Calculated properties

At the HSE06-D3(BJ)//r2SCAN+rVV10 level, the etch step (*N)2(*NH)SiF + HCl(g) → (*N)(*NH)SiClF + *NH (HCl breaking the Si-N back bond (to *N)) on β-Si3N4(0001) with 6.0 F and 6.0 NH per nm² (1.50 nm² cell) (remark: r2SCAN+rVV10 missed its lab check on barriers; a higher saddle may lie on the way; the saddle covers only a later part of the step; the saddle covers only part of the step) shows an Ea,rev of 0.07 eV.